Simulation summary

According to r2SCAN, a Zn atom (bonded to 4 O; to 5 O without the defect; 2.79 Å from the defect) at an O vacancy (charge 0; the missing O was bonded to 2 Ga and 2 Zn; nearest metals Ga at 1.5 Å, Ga at 1.6 Å, Zn at 2.5 Å, Zn at 2.8 Å and Zn at 3.3 Å) in amorphous mixed oxide of indium, gallium and zinc in the atomic proportions 1:1:4 (remark: not checked against measurements; a learned potential made the glass; includes a lasting rearrangement of the glass; with the core hole its sign may differ) has an initial-state ΔBE(Zn 1s) vs. the Zn mean in the defect-free film of 0.21 eV and an initial-state Zn 1s core-level binding energy shift relative to the same atom in the defect-free structure of 0.10 eV. At the r2SCAN level, a Zn atom (bonded to 5 O; 3.75 Å from the defect) at an O vacancy holding one H (charge -1; as H on metal; the missing O was bonded to 1 In and 3 Zn; nearest metals In at 1.7 Å, Zn at 1.9 Å, Zn at 2.0 Å, Zn at 2.2 Å and Zn at 3.1 Å) in amorphous indium zinc oxide with an atomic In:Zn ratio of 1:3 (remark: not checked against measurements; a learned potential made the glass; it may ionize in a larger cell; metals trap two of the electrons, and in HSE06 such forms are almost never as stable as charge +1; without the cell's charged background, about 0.2 eV higher per unit of positive charge; with the core hole its sign may differ) shows an initial-state ΔBE(Zn 1s) vs. the Zn mean in the defect-free film of -0.14 eV and an initial-state Zn 1s core-level binding energy shift relative to the same atom in the defect-free structure of -0.07 eV.